Calculated properties

With DFT (r2SCAN), we obtain for the a-Mg<sub>0.6</sub>Sr<sub>0.4</sub>O/4H-SiC interface (remark: a learned potential made the glass) a gate insulator density ρ<sub>ins</sub> of 3.647 g/cm³ and a gate dielectric optical permittivity ε<sub>opt</sub> of 3.085.
With DFT (r2SCAN), we obtain for the a-Hf<sub>0.6</sub>Ga<sub>0.4</sub>O<sub>1.8</sub>/Si interface (remark: a learned potential made the glass; this method failed its lab check) a gate insulator density ρ<sub>ins</sub> of 7.427 g/cm³ and a gate dielectric optical permittivity ε<sub>opt</sub> of 3.789.
Calculations on the a-SiO<sub>0.44</sub>N<sub>1.04</sub>/GaP interface with DFT (r2SCAN) (remark: a learned potential made the glass; this method failed its lab check) yield a gate insulator density ρ<sub>ins</sub> of 2.609 g/cm³ and a gate dielectric optical permittivity ε<sub>opt</sub> of 3.225.
With DFT (r2SCAN), we obtain for the a-Si<sub>0.6</sub>P<sub>0.4</sub>O<sub>2.2</sub>/single-layer WS<sub>2</sub> interface (remark: a learned potential made the glass; this method failed its lab check) a gate insulator density ρ<sub>ins</sub> of 2.073 g/cm³ and a gate dielectric optical permittivity ε<sub>opt</sub> of 2.036.
With DFT (r2SCAN), we obtain for the a-Sr<sub>0.7</sub>Zr<sub>0.3</sub>O<sub>1.3</sub>/single-layer WS<sub>2</sub> interface (remark: a learned potential made the glass; this method failed its lab check) a gate insulator density ρ<sub>ins</sub> of 4.426 g/cm³ and a gate dielectric optical permittivity ε<sub>opt</sub> of 3.360.
With DFT (r2SCAN), we obtain for the a-Si<sub>0.6</sub>Sr<sub>0.4</sub>O<sub>1.6</sub>/GaN interface (remark: a learned potential made the glass) a gate insulator density ρ<sub>ins</sub> of 3.243 g/cm³ and a gate dielectric optical permittivity ε<sub>opt</sub> of 2.508.
Calculations on the a-Hf<sub>0.6</sub>La<sub>0.4</sub>O<sub>1.8</sub>/4H-SiC interface with DFT (r2SCAN) (remark: a learned potential made the glass) yield a gate insulator density ρ<sub>ins</sub> of 7.774 g/cm³ and a gate dielectric optical permittivity ε<sub>opt</sub> of 4.109.
Calculations on the a-Dy<sub>2</sub>Zn<sub>2</sub>O<sub>5</sub>/GaN interface with DFT (r2SCAN) (remark: a learned potential made the glass) yield a gate insulator density ρ<sub>ins</sub> of 7.288 g/cm³ and a gate dielectric optical permittivity ε<sub>opt</sub> of 3.955.
With DFT (r2SCAN), we obtain for the a-Ta<sub>0.8</sub>Tb<sub>0.2</sub>O<sub>2.3</sub>/4H-SiC interface (remark: a learned potential made the glass) a gate insulator density ρ<sub>ins</sub> of 7.186 g/cm³ and a gate dielectric optical permittivity ε<sub>opt</sub> of 3.852.
With DFT (r2SCAN), we obtain for the a-LaO<sub>1.29</sub>N<sub>0.14</sub>/single-layer MoS<sub>2</sub> interface (remark: a learned potential made the glass; this method failed its lab check) a gate insulator density ρ<sub>ins</sub> of 6.147 g/cm³ and a gate dielectric optical permittivity ε<sub>opt</sub> of 4.568.
With DFT (r2SCAN), we obtain for the a-Hf<sub>0.7</sub>Ta<sub>0.3</sub>O<sub>2.15</sub>/Ge interface (remark: a learned potential made the glass; this method failed its lab check) a gate insulator density ρ<sub>ins</sub> of 8.324 g/cm³ and a gate dielectric optical permittivity ε<sub>opt</sub> of 4.123.
Calculations on amorphous B1O0.33N0.78 on Ge with DFT (r2SCAN) (remark: a learned potential made the glass; this method failed its lab check) yield a gate insulator density ρ<sub>ins</sub> of 1.763 g/cm³ and a gate dielectric optical permittivity ε<sub>opt</sub> of 2.884.